{"formula": "rhombohedral In3AlSb2As2", "sg": "R3m", "case": "+2.4% (0001) biaxial strain, out-of-plane dimension fixed", "xc": "optB86b-vdW", "electronic density of states near the Fermi level (within about 0.2 eV) [states/eV per atom]": 0.045}
{"formula": "cubic TaRe", "sg": "Pm-3m", "case": "constrained to the TaMn lattice", "xc": "DFT-LDA", "electronic density of states near the Fermi level (within about 0.2 eV) [states/eV per atom]": 0.226, "avg. Fermi velocity v_F [10⁵ m/s]": 10.40}
{"formula": "tetragonal TaVSn2", "sg": "I4mm", "case": "under 3 GPa", "xc": "MS-B86bl", "electronic density of states near the Fermi level (within about 0.2 eV) [states/eV per atom]": 0.840, "avg. Fermi velocity v_F [10⁵ m/s]": 3.108}
{"formula": "rhombohedral GeSi3", "sg": "R-3", "xc": "optB86b-vdW", "electronic density of states near the Fermi level (within about 0.2 eV) [states/eV per atom]": 0.102}
{"formula": "tetragonal CaZnPtGe2", "sg": "I-4m2", "xc": "HSE", "electronic density of states near the Fermi level (within about 0.2 eV) [states/eV per atom]": 0.293}
{"formula": "ScZn3", "sg": "Fm-3m", "xc": "WC", "electronic density of states near the Fermi level (within about 0.2 eV) [states/eV per atom]": 0.312, "avg. Fermi velocity v_F [10⁵ m/s]": 7.618}
{"formula": "ε-nickel nitride", "case": "+1.2% (10-10) biaxial strain", "xc": "GGA-PBEsol", "electronic density of states near the Fermi level (within about 0.2 eV) [states/eV per atom]": 0.604, "strain energy E_s [meV per atom]": 2.652, "average of the two in-plane principal stresses (tension taken as positive) [GPa]": 3.603}
{"formula": "hexagonal TiAg3", "sg": "P63/mmc", "case": "+2% (0001) biaxial strain", "xc": "optB88-vdW", "electronic density of states near the Fermi level (within about 0.2 eV) [states/eV per atom]": 1.025, "spin polarization around the Fermi energy [%]": 25.49, "largest atomic spin magnetic moment [Bohr magnetons]": 0.776}
{"formula": "rhombohedral Y2N", "sg": "R-3m", "xc": "mBEEF", "electronic density of states near the Fermi level (within about 0.2 eV) [states/eV per atom]": 0.629, "avg. Fermi velocity v_F [10⁵ m/s]": 3.563}
{"formula": "hexagonal Hf4CuGeC2", "sg": "P-6m2", "xc": "DFT-LDA", "remark": "doubtful: the average over energy may be far from the value at the Fermi level itself, and can even change the other way", "electronic density of states near the Fermi level (within about 0.2 eV) [states/eV per atom]": 0.477}
{"formula": "ZrV2C2", "sg": "R-3m", "xc": "OFR2", "electronic density of states near the Fermi level (within about 0.2 eV) [states/eV per atom]": 0.407}
{"formula": "Zn4AuCu", "sg": "P4/mmm", "case": "on the lattice of Pd4AuCu", "xc": "HSE12s", "electronic density of states near the Fermi level (within about 0.2 eV) [states/eV per atom]": 0.211}
{"formula": "orthorhombic dicalcium cuprate", "sg": "Immm", "case": "[001] axis strained uniaxially by +1.5%", "xc": "mBEEF", "electronic density of states near the Fermi level (within about 0.2 eV) [states/eV per atom]": 0.120}
{"formula": "tetragonal NbAu", "sg": "P4/nmm", "xc": "WC", "electronic density of states near the Fermi level (within about 0.2 eV) [states/eV per atom]": 0.846, "avg. Fermi velocity v_F [10⁵ m/s]": 4.852}
{"formula": "hexagonal MgScCu", "sg": "P-62m", "case": "constrained to the MgScRh lattice", "xc": "r2SCAN+rVV10", "electronic density of states near the Fermi level (within about 0.2 eV) [states/eV per atom]": 0.865}
{"formula": "Hf3ZrC2N2", "sg": "P4mm", "case": "on the lattice of Hf3TiC2N2", "xc": "SCAN", "electronic density of states near the Fermi level (within about 0.2 eV) [states/eV per atom]": 0.179}
{"formula": "PtSi4C4Sn", "sg": "P3m1", "case": "+1% biaxial strain in the (11-20) plane", "xc": "r²SCAN", "electronic density of states near the Fermi level (within about 0.2 eV) [states/eV per atom]": 0.134, "strain energy E_s [meV per atom]": 3.110, "average of the two in-plane principal stresses (tension taken as positive) [GPa]": 4.020}
{"formula": "tetragonal YHfCu4", "sg": "P4/mmm", "xc": "mBEEF", "electronic density of states near the Fermi level (within about 0.2 eV) [states/eV per atom]": 0.414}
{"formula": "CoPt2NiSi2", "sg": "R3m", "xc": "GGA-PBEsol", "electronic density of states near the Fermi level (within about 0.2 eV) [states/eV per atom]": 0.329, "Hill-averaged shear modulus G_H [GPa]": 71.43, "Young's modulus (Voigt–Reuss–Hill average) [GPa]": 192.4, "elastic constant C11 [GPa]": 340.3, "elastic constant C12 [GPa]": 175.4, "elastic constant C13 [GPa]": 175.9}
{"formula": "cubic Al2RuCu", "sg": "Fm-3m", "xc": "r²SCAN", "electronic density of states near the Fermi level (within about 0.2 eV) [states/eV per atom]": 0.378, "avg. Fermi velocity v_F [10⁵ m/s]": 7.236, "polarization-averaged intraband plasma energy [eV]": 6.561, "direction-averaged ρλ [10⁻¹⁶ Ω m²]": 8.955}
{"formula": "inverse Heusler Mn2RuSn", "sg": "F-43m", "xc": "GGA-PBEsol", "remark": "doubtful", "electronic density of states near the Fermi level (within about 0.2 eV) [states/eV per atom]": 0.558, "avg. Fermi velocity v_F [10⁵ m/s]": 1.883, "spin polarization around the Fermi energy [%]": 84.17, "largest atomic spin magnetic moment [Bohr magnetons]": 3.177}
{"formula": "HfMnIrRh", "sg": "F-43m", "xc": "GGA-PBEsol", "electronic density of states near the Fermi level (within about 0.2 eV) [states/eV per atom]": 0.330, "avg. Fermi velocity v_F [10⁵ m/s]": 3.995, "spin polarization around the Fermi energy [%]": -42.42, "Hill-averaged shear modulus G_H [GPa]": 66.65, "Young's modulus (Voigt–Reuss–Hill average) [GPa]": 180.8, "elastic constant C11 [GPa]": 251.4}
{"formula": "hexagonal niobium monosulfide", "sg": "P63/mmc", "case": "starting prototype: wurtzite", "xc": "GFN1-xTB (tight binding)", "electronic density of states near the Fermi level (within about 0.2 eV) [states/eV per atom]": 3.599, "avg. Fermi velocity v_F [10⁵ m/s]": 0.886}
{"formula": "tetragonal LuMo5", "sg": "P4/mmm", "xc": "r²SCAN", "electronic density of states near the Fermi level (within about 0.2 eV) [states/eV per atom]": 0.728}
{"formula": "tetragonal HfAl2Si", "sg": "I-4m2", "xc": "OFR2", "electronic density of states near the Fermi level (within about 0.2 eV) [states/eV per atom]": 0.242, "avg. Fermi velocity v_F [10⁵ m/s]": 5.104}
{"formula": "tetragonal CuNb2Sb3", "sg": "P-4m2", "case": "[001] axis strained uniaxially by -1.5%", "xc": "MN12-SX", "electronic density of states near the Fermi level (within about 0.2 eV) [states/eV per atom]": 0.383}
{"formula": "tetragonal BaSrGa2Sn2", "sg": "P4mm", "case": "constrained to the BaSrGa2Al2 lattice", "xc": "DFT-LDA", "electronic density of states near the Fermi level (within about 0.2 eV) [states/eV per atom]": 0.664}
{"formula": "tetragonal La3AuIn2", "sg": "P4/mmm", "xc": "HSE12", "electronic density of states near the Fermi level (within about 0.2 eV) [states/eV per atom]": 0.594}
{"formula": "In2B3N2Sb3", "sg": "Imm2", "xc": "HSE", "remark": "doubtful", "electronic density of states near the Fermi level (within about 0.2 eV) [states/eV per atom]": 0.214}
{"formula": "BaLaZn2Si2", "sg": "P-3m1", "case": "+2% biaxial strain in the (0001) plane, other dimensions held", "xc": "MS1", "electronic density of states near the Fermi level (within about 0.2 eV) [states/eV per atom]": 0.514}
{"formula": "orthorhombic TiNb6Ga", "sg": "Amm2", "xc": "GGA-PBEsol", "electronic density of states near the Fermi level (within about 0.2 eV) [states/eV per atom]": 1.064, "Hill-averaged shear modulus G_H [GPa]": 39.50, "Young's modulus (Voigt–Reuss–Hill average) [GPa]": 109.8, "VRH Poisson's ratio": 0.390, "isotropic aggregate V_P [km s⁻¹]": 5.161, "polycrystalline shear wave velocity [km s⁻¹]": 2.193}
{"formula": "Cd4SnTe5", "sg": "I4/mmm", "case": "on the lattice of Ca4SnTe5", "xc": "GGA-PBEsol", "electronic density of states near the Fermi level (within about 0.2 eV) [states/eV per atom]": 0.367}